First-principles data

Calculations on the surface step CH<sub>2</sub>CH<sub>2</sub>I* + O* → CH<sub>2</sub>ICH* + OH* on the (110) face of molybdenum with harmonic transition-state theory on optB88-vdW//rev-vdW-DF2 (remark: the same calculation in rev-vdW-DF2 missed its lab check on barriers; only an estimate, as no saddle converged; a reactant or product has no intact minimum) yield a log10 of the forward rate constant in s⁻¹ (200 °C, per site at unit coverages) of 6.6, a log10 of the forward rate constant in s⁻¹ (300 °C, per site at unit coverages) of 7.5 and a log10 of the forward rate constant in s⁻¹ (400 °C, per site at unit coverages) of 8.2.
With harmonic transition-state theory on rev-vdW-DF2, we obtain for the reaction Si(CH3)(N(C(CH3)(NCH3))(CH3))* → Me-amd* + SiCH3* on Ir(111) (Me-amd: N,N'-dimethylacetamidinate) (remark: this method missed its lab check on barriers) a log10 of the forward rate constant in s⁻¹ (200 °C) of 10.9, a log10 of the forward rate constant in s⁻¹ (300 °C) of 11.3, a log10 of the forward rate constant in s⁻¹ (400 °C) of 11.5 and a log10 of the backward rate constant in s⁻¹ (300 °C, per site at unit coverages) of 6.8.
With harmonic transition-state theory on RPBE//rev-vdW-DF2, we obtain for the reaction Ru(CO)4* → Ru(CO)3* + CO* on Al-terminated RuAl(100) precovered with 3.7 C2H5 per nm² (A = 1.07 nm²) (remark: it may split as it lands; the layer rearranges into a higher form than its reference, and a lower one may exist; may be too fast, as any rise to the separated fragments isn't counted) a log10 of the forward rate constant in s⁻¹ (200 °C) of 11.4, a log10 of the forward rate constant in s⁻¹ (300 °C) of 11.6 and a log10 of the forward rate constant in s⁻¹ (400 °C) of 11.7.
Calculations on HI* + F* → HF* + I* on W(110) with harmonic transition-state theory on optB88-vdW//rev-vdW-DF2 (remark: the same calculation in rev-vdW-DF2 missed its lab check on barriers) yield a log10 of the forward rate constant in s⁻¹ (200 °C, per site at unit coverages) of 11.7, a log10 of the forward rate constant in s⁻¹ (300 °C, per site at unit coverages) of 11.9, a log10 of the forward rate constant in s⁻¹ (400 °C, per site at unit coverages) of 12.0 and a log10 of the backward rate constant in s⁻¹ (300 °C, per site at unit coverages) of 5.4.
Calculations on the reaction CCHCHC(CH)CHC* → CCHCHC(C)CHC* + H* on Ru(0001) with harmonic transition-state theory on RPBE//rev-vdW-DF2 yield a log10 of the forward rate constant in s⁻¹ (200 °C) of 12.4, a log10 of the forward rate constant in s⁻¹ (300 °C) of 12.6, a log10 of the forward rate constant in s⁻¹ (400 °C) of 12.8 and a log10 of the backward rate constant in s⁻¹ (300 °C, per site at unit coverages) of 10.2.
With harmonic transition-state theory on RPBE//rev-vdW-DF2, we obtain for CH<sub>3</sub>CCH* dissociation to CH<sub>3</sub>CC* + H* on Si-terminated RhSi(011), a MnP-type structure indexed with b < a < c a log10 of the forward rate constant in s⁻¹ (200 °C) of 0.9, a log10 of the forward rate constant in s⁻¹ (300 °C) of 3.1, a log10 of the forward rate constant in s⁻¹ (400 °C) of 4.7, a log10 of the backward rate constant in s⁻¹ (300 °C, per site at unit coverages) of 7.2 and a log10 of the reaction probability per collision from the gas (300 °C) of -4.0.
With harmonic transition-state theory on rev-vdW-DF2, we obtain for the reaction Co(tmeda)Cl* → Co(tmeda)* + Cl* on Al/Co-terminated CoAl(110) (tmeda: tetramethylethylenediamine) (remark: this method missed its lab check on barriers; the program warned about an electronic state) a log10 of the forward rate constant in s⁻¹ (200 °C) of 12.3, a log10 of the forward rate constant in s⁻¹ (300 °C) of 12.4, a log10 of the forward rate constant in s⁻¹ (400 °C) of 12.5 and a log10 of the backward rate constant in s⁻¹ (300 °C, per site at unit coverages) of 5.7.
With harmonic transition-state theory on r2SCAN+rVV10//rev-vdW-DF2, we obtain for the reaction of adsorbed AlCl with adsorbed H to form adsorbed Al and adsorbed HCl on Al-terminated Al<sub>3</sub>Ti(110) (remark: the same calculation in rev-vdW-DF2 missed its lab check on barriers) a log10 of the forward rate constant in s⁻¹ (200 °C, per site at unit coverages) of -8.6, a log10 of the forward rate constant in s⁻¹ (300 °C, per site at unit coverages) of -4.7, a log10 of the forward rate constant in s⁻¹ (400 °C, per site at unit coverages) of -2.0 and a log10 of the backward rate constant in s⁻¹ (300 °C, per site at unit coverages) of 9.3.